{"formula": "ZrTeSe4", "sg": "#10", "xc": "rev-vdW-DF2", "calculated band gap [eV]": 0.71}
{"formula": "Sr2Ir", "case": "(110) film, about 8 Å thick", "xc": "HISS", "calculated band gap [eV]": 0.00}
{"formula": "BaMgLa2O5", "sg": "#71", "xc": "WC", "calculated band gap [eV]": 2.60}
{"formula": "ordered Zr0.75Ti0.25Pd3", "sg": "#164", "xc": "HSE06", "calculated band gap [eV]": 0.00}